Simulation summary

crystal	space group	functional	result
Mn3O5F	P2/m	r2SCAN+U	shortest Mn–O bond length 1.86 Å; shortest Mn–F bond length 2.04 Å
BaAuCrTe3	P21/m	r2SCAN+rVV10	occupation n_5s per Te atom 1.8; barycentre of the filled part of the Te 5s band referenced to the valence band edge Ev -11.61 eV; occupation n_5p per Te atom 4.8; barycentre of the filled part of the Te 5p band referenced to the valence band edge Ev -3.12 eV